Formula & Symmetry & Case & Method & Surface energy σ [J m⁻²] \\
\hline
FeLa2BaS5 (102) surface & I4/mcm, #140 & top layer La, then S & r²SCAN & 0.62 \\
InPO4·2H2O (11-1) surface & P2_1/c, #14 & top layer half a plane of H, then H (out of O2H), 2 O (out of O2H), half a plane of H and 3 O & r²SCAN & 0.49 \\
AlAuY (100) surface & Pnma, #62 & top layer Y, then Al & r²SCAN & 1.46 \\
Rb3Mn2Cl7 & I4/mmm & (101) surface, ending in half a plane of Cl over MnCl, Cl and Rb & r2SCAN+U+rVV10 & 0.33 \\